DFT results

r2SCAN+rVV10 predicts that Y4BiTeSe2 in P2/m has a normalized first moment of the occupied Te 5s projected density of states about EF of -12.67 eV, a Te 5p orbital occupancy per atom of 4.6, a normalized first moment of the occupied Te 5p projected density of states about EF of -4.29 eV, a Se 4p orbital occupancy per atom of 4.6 and a normalized first moment of the occupied Se 4p projected density of states about EF of -5.29 eV.

r2SCAN+rVV10 gives monoclinic thallium neptunium plutonium sulfide (Tl2Np2PuS6) in C2/m, no. 12 a mean Bader charge on thallium atoms of 0.62 e, a mean Bader charge on neptunium atoms of 1.93 e, a mean Bader charge on plutonium atoms of 1.86 e and a mean Bader charge on sulfur atoms of -1.16 e.